B2GP-PLYP-D3(BJ)//ωB97X-D3(BJ) gives the gas-phase dissociative ionization e⁻ + GeHEt → GeH + C2H5⁺ + 2 e⁻ (remark: not checked against measurements) a thermochemical threshold energy at 0 K of 10.60 eV.